DFT results

Task: estimate the r2SCAN+rVV10 result for the reaction OH* + ethanedithiol → C2H5S2* + H2O (ethanedithiol = 1,2-ethanedithiol) on methylated amorphous SiO₂ as a model for SiOCH, with 2.8 Si–CH₃ nm⁻² and 1.4 OH nm⁻² (A = 1.45 nm² per cell) (remark: this method missed its lab check on barriers; a lower path may exist; one patch of a glass that a learned potential made; the slab may have a lower form).
Answer: reaction barrier from the adsorbed state 1.75 eV and TS energy relative to separated reactants 0.95 eV

Task: estimate the rev-vdW-DF2//r2SCAN+rVV10 result for the reaction O-H* + Ru(acac)2(CO)2 → O-Ru(acac)(CO)2* + Hacac (Ru(acac)2(CO)2 = bis(acetylacetonato)dicarbonylruthenium) on amorphous WO3 with 4.1 OH per nm² (a model of tungsten's native oxide) (1.46 nm² cell) (remark: r2SCAN+rVV10 missed its lab check on barriers; a higher saddle may lie on the way; one patch of a glass that a learned potential made; the saddle covers only part of the step).
Answer: reaction barrier from the adsorbed state 0.90 eV and TS energy relative to separated reactants -0.15 eV

Task: estimate the r2SCAN+rVV10 result for the reaction H* + Br* → HBr(g) (recombinative desorption) at neighbouring atoms of two dimers in one row (Si-H and Ge-Br) on otherwise H-passivated Si(001)-2×1 surface (A = 2.36 nm² per surface cell) (remark: this method missed its lab check on barriers; no saddle was found).
Answer: reaction barrier 2.87 eV

Task: estimate the r2SCAN+rVV10 result for the reaction H(g) + Cl* → HCl(g) (abstraction by a radical) at a surface Ge atom on Cl/Ge(111) (A = 1.25 nm² per surface cell) (remark: this method missed its lab check on barriers).
Answer: energy barrier measured from the adsorbed state 0.04 eV, transition state energy with respect to the isolated reactants 0.00 eV, reverse barrier height with respect to the products in their adsorbed state 1.08 eV and max(E_j − E_i) over all states i and later states j of the reaction path, including the desorbed state 0.14 eV

Q: What does rev-vdW-DF2//r2SCAN+rVV10 give for the reaction O-H* + MoO2Br2 → O-MoO2Br* + HBr on Cu2O(100) with 5.6 bridging OH per nm² (a model of copper's native oxide) (1.43 nm² cell) (remark: r2SCAN+rVV10 missed its lab check on barriers; an electron probably moves on adsorption; its electronic state is in doubt; the path was followed in a higher electronic state)?
A: The reaction barrier from the adsorbed state is 0.62 eV.

Q: What does PBE0-D3(BJ) on r2SCAN+rVV10 geometries give for the reaction Al-O + H2O → Al-OH + H-O of one molecule with one Al-O bond in amorphous Al₂O₃ network (single site chosen for a low-energy TS and product: bond length 1.83 Å, Al under attack bound to 5 O, departing O bound to 3 Al with angles of 118° and 148° to that bond) (remark: barely checked against measurements; a learned potential made the glass; other bonds change too; probably about 0.2 eV too low, to judge by coupled cluster on molecules; the search is unsure in glasses with a metal)?
A: The energy barrier relative to the most stable pre-reaction complex at the bond is 0.11 eV.

Q: What does optB88-vdW//r2SCAN+rVV10 give for the reaction RuCp2 → C10H9Ru* + H* (by C-H scission, with the H going to the surface's N; RuCp2 = bis(cyclopentadienyl)ruthenium) at a full inhibitor layer of butylphosphonic acid (bound by BuPO3H2 → PC4H10O3* + ½ H2; 5.6 per nm²) on TiN(100) (clean surface) (A = 1.78 nm² per cell) (remark: not checked against measurements; a surface atom is drawn up, over an unknown barrier; from a constrained structure, not a true saddle; its electronic state is in doubt)?
A: The reaction barrier from the adsorbed state is 14.73 eV.

Task: estimate the HSE06-D3(BJ)//r2SCAN+rVV10 result for the reaction Cl* + H* → HCl(g) (recombinative desorption) at the two atoms of one dimer (Ge-Cl and Ge-H) on otherwise H-covered Ge0.875Sn0.125(001)-2×1, strained to the lattice of Ge (−1.9%) (2.56 nm² cell) (remark: r2SCAN+rVV10 missed its lab check on barriers; one random arrangement of the alloy).
Answer: reaction barrier 1.75 eV, reverse barrier height with respect to the products in their adsorbed state 0.05 eV and max(E_j − E_i) over all states i and later states j of the reaction path, including the desorbed state 1.94 eV

Q: What does RPBE//r2SCAN+rVV10 give for the reaction O-Mg(C5H5)* + H2O → O-Mg(OH)* + CpH (co-reactant's ligand exchange; following O-H* + MgCp2 → O-Mg(C5H5)* + CpH; the grafted Mg is bonded to one O and two OH of the surface) on hydroxylated MgO(111) with 13.1 bridging OH groups nm⁻² (A = 0.91 nm² per surface cell) (remark: r2SCAN+rVV10 missed its lab check on barriers; a lower path may exist)?
A: The energy barrier measured from the adsorbed state is 0.73 eV, the transition state energy with respect to the isolated reactants is 0.53 eV, the reverse barrier height with respect to the products in their adsorbed state is 0.29 eV and the max(E_j − E_i) over all states i and later states j of the reaction path, including the desorbed state is 0.73 eV.

Q: What does optB88-vdW//r2SCAN+rVV10 give for the reaction Cl* + SiH4 → H* + SiH3Cl on Cl-terminated Si(100)-(2×1), one Cl per surface dimer atom (A = 1.18 nm² per cell) (remark: r2SCAN+rVV10 missed its lab check on barriers)?
A: The reaction barrier from the adsorbed state is 1.54 eV and the TS energy relative to separated reactants is 1.35 eV.

Q: What does optB88-vdW//r2SCAN+rVV10 give for the reaction Ru(cymene)(chd) → RuC16H20* + H* + H* (in which further bonds part too; Ru(cymene)(chd) = (1,3-cyclohexadiene)(p-cymene)ruthenium) on bare W(110) surface (A = 1.13 nm² per cell) (remark: r2SCAN+rVV10 missed its lab check on barriers; crowded by its periodic images; from a constrained structure, not a true saddle; the adsorbed molecule has a nearly broken bond)?
A: The reaction barrier from the adsorbed state is 0.76 eV.

Q: What does optB88-vdW//r2SCAN+rVV10 give for the reaction N-H* + HfCl4 → N-HfCl3* + HCl on β-Si3N4(0001) with 6.0 OH and 6.0 NH per nm² (1.50 nm² cell) (remark: r2SCAN+rVV10 missed its lab check on barriers; a higher saddle may lie on the way; a lower path may exist; includes a surface proton's move; other bonds change too; the slab has a lower form)?
A: The reaction barrier from the adsorbed state is 2.63 eV.

Q: What does r2SCAN+rVV10 give for the ligand transfer F* + AlCl(CH3)2 → Cl* + AlF(CH3)2, which hands Cl to a top Zr atom (originally bonded to 6 F) on (100) crystal plane of beta-phase ZrF₄, as a surface (surface area of 1.54 nm² per cell) (remark: this method missed its lab check on barriers; a higher saddle may lie on the way; a lower path may exist)?
A: The energy barrier from the adsorbed state is 0.31 eV, the TS energy relative to separated reactants is -1.48 eV, the energy barrier of the back reaction from the adsorbed products is 0.25 eV and the largest cumulative energy rise from any state to a later one on the reaction and desorption pathway is 1.82 eV.

Q: What does rev-vdW-DF2 on r2SCAN+rVV10 geometries give for the reaction Si-O + HF → Si-F + H-O of one molecule with one Si-O bond in amorphous Zn₂SiO₄ network (bond with min. E_TS among those tested) (remark: barely checked against measurements; a learned potential made the glass; probably about 0.2 eV too low, to judge by coupled cluster on molecules; the search is unsure in glasses with a metal; the molecule may have easier ways to react; a higher saddle may lie on the way; the molecule is no longer intact at the start)?
A: The energy barrier relative to the most stable pre-reaction complex at the bond is 0.44 eV.

Task: estimate the rev-vdW-DF2//r2SCAN+rVV10 result for the reaction MoO2Cl2 → MoO2Cl* + Cl* (dissociative adsorption) on bare amorphous InGaZnO4 (1.16 nm² cell) (remark: r2SCAN+rVV10 missed its lab check on barriers; one patch of a glass that a learned potential made).
Answer: reaction barrier with respect to the adsorbed initial state 0.71 eV, E_TS relative to the separated reactants -1.81 eV and reverse barrier height 0.20 eV

Task: estimate the HSE06-D3(BJ)//r2SCAN+rVV10 result for the reaction SiHCl(g) → SiHCl* (addition to dangling bonds; the Si atom bridges the two sites) at two neighbouring atoms of a step's edge (bare C and bare C) on otherwise H-passivated 4H-SiC(0001) surface with bilayer-high steps (A = 2.62 nm² per surface cell) (remark: r2SCAN+rVV10 missed its lab check on barriers; a spin crossing wasn't calculated).
Answer: energy barrier measured from the adsorbed state 0.04 eV, transition state energy with respect to the isolated reactants -3.58 eV and reverse reaction barrier 0.31 eV

Task: estimate the r2SCAN on r2SCAN+rVV10 geometries result for the reaction Zr-O + H2O → Zr-OH + H-O of one molecule with one Zr-O bond in amorphous ZrSiO₄ network (one typical bond, r(Zr–O) = 1.99 Å, CN(attacked Zr) = 8 O, CN(leaving O) = 1 Si + 1 Zr, θ at O = 160° relative to the bond) (remark: barely checked against measurements; a learned potential made the glass; other bonds change too; probably about 0.2 eV too low, to judge by coupled cluster on molecules; the search is unsure in glasses with a metal; includes the molecule's move from another atom, where it may react more easily; the attacked bond doesn't fully break; a higher saddle may lie on the way).
Answer: energy barrier relative to the most stable pre-reaction complex at the bond 2.51 eV

Q: What does RPBE//r2SCAN+rVV10 give for the reaction O-H* + HfCp(NMe2)3 → O-Hf(NMe2)3* + CpH (first ligand exchange) on hydroxylated m-HfO₂(-111) with 2.3 terminal and 2.3 bridging OH groups per nm² (A = 1.31 nm² per surface cell) (remark: r2SCAN+rVV10 missed its lab check on barriers; a higher saddle may lie on the way; a lower path may exist)?
A: The energy barrier measured from the adsorbed state is 0.62 eV, the transition state energy with respect to the isolated reactants is 2.29 eV, the reverse barrier height with respect to the products in their adsorbed state is 2.43 eV and the max(E_j − E_i) over all states i and later states j of the reaction path, including the desorbed state is 2.29 eV.

Task: estimate the optB88-vdW//r2SCAN+rVV10 result for the reaction RuCpEt(CO)2 → Ru(C5H5)(CO)2* + Et* (RuCpEt(CO)2 = dicarbonyl(cyclopentadienyl)(ethyl)ruthenium) on bare Cu(111) surface (A = 0.88 nm² per cell) (remark: r2SCAN+rVV10 missed its lab check on barriers; a lower path may exist; the saddle may be that of another motion).
Answer: reaction barrier from the adsorbed state 0.99 eV and TS energy relative to separated reactants 0.18 eV

Q: What does RPBE//r2SCAN+rVV10 give for the reaction RuO4 → RuO3* + O* on (110)-oriented Mo with a (2×1) superstructure of O in threefold hollows (one O per two surface Mo atoms) (A = 1.12 nm² per cell) (remark: r2SCAN+rVV10 missed its lab check on barriers; a higher saddle may lie on the way; includes a rearrangement of the surface; other bonds change too; the adsorbed molecule has a nearly broken bond)?
A: The reaction barrier from the adsorbed state is 0.35 eV.

Q: What does HSE06-D3(BJ)//r2SCAN+rVV10 give for the reaction N-H* + AlMe2Cl → N-AlMeCl* + CH4 (first ligand exchange) on NH₂/H-terminated AlN(10-10), with one NH₂ per surface Al and one H per surface N (A = 0.93 nm² per surface cell) (remark: r2SCAN+rVV10 missed its lab check on barriers)?
A: The energy barrier measured from the adsorbed state is 1.32 eV, the transition state energy with respect to the isolated reactants is -0.61 eV and the reverse barrier height with respect to the products in their adsorbed state is 2.24 eV.

Task: estimate the rev-vdW-DF2//r2SCAN+rVV10 result for the reaction 2 N (adatoms) → N2(g) (desorption of a group V dimer) at two adatoms in neighbouring hollows (bare N and bare N) on clean GaN(0001) with N adatoms, strained by +1.5% in its plane (not counting the cost of moving one adatom there from the 2×2 pattern, 1.08 nm² cell) (remark: not checked against measurements; a spin crossing wasn't calculated; its electronic state is in doubt).
Answer: reaction barrier 2.47 eV

Task: estimate the HSE06-D3(BJ)//r2SCAN+rVV10 result for the reaction Ge2H6(g) + H* → GeH3* + GeH4(g) (exchange with a surface group; the two bonds swap partners) at a surface Si atom on Si(001)-2x1:H containing one P atom in the subsurface position right below the reaction site (A = 2.36 nm² per surface cell) (remark: not checked against measurements; a lower path may exist; its electronic state is in doubt).
Answer: energy barrier measured from the adsorbed state 2.06 eV, transition state energy with respect to the isolated reactants 1.54 eV, reverse barrier height with respect to the products in their adsorbed state 2.12 eV and max(E_j − E_i) over all states i and later states j of the reaction path, including the desorbed state 2.06 eV

Task: estimate the rev-vdW-DF2//r2SCAN+rVV10 result for the reaction SiH2* → SiH* + H* (further dissociation; following SiH4 → SiH3* + H* and then SiH3* → SiH2* + H*; the grafted Si is bonded to three Ru of the surface) on bare Ru(0001) surface (A = 1.01 nm² per surface cell) (remark: not checked against measurements; a ligand had already left the adsorbed group, unlike in the equation; the saddle may be that of another motion; the starting fragment isn't quite the equation's).
Answer: reaction barrier 0.50 eV and reverse reaction barrier 0.35 eV

Task: estimate the r2SCAN+rVV10 result for the etch step CCl4(g) → CCl3 (on 1 Ru) + Cl (on 1 Ru), where the CCl3 is held only through its Cl, with no bond from its C to the surface (CCl4 breaking its C-Cl bond) on bare RuAl(110) (1.00 nm² cell) (remark: not checked against measurements; r2SCAN+rVV10's magnetism here may be an artefact).
Answer: energy barrier from the adsorbed state 0.16 eV, TS energy relative to separated reactants -1.28 eV and largest cumulative energy rise between any state and a later one on the reaction pathway 0.16 eV

Task: estimate the ωB97M-V//r2SCAN+rVV10 result for the ligand transfer F* + Si(CH3)4 → CH3* + SiF(CH3)3, which hands CH3 to a top Y atom (originally bonded to 3 O and 3 F) on F-terminated bixbyite Y₂O₃(111) (3.1 F nm⁻²) (surface area of 1.94 nm² per cell) (remark: r2SCAN+rVV10 missed its lab check on barriers).
Answer: energy barrier from the adsorbed state 2.92 eV, TS energy relative to separated reactants 2.42 eV, energy barrier of the back reaction from the adsorbed products 2.10 eV and largest cumulative energy rise from any state to a later one on the reaction and desorption pathway 2.92 eV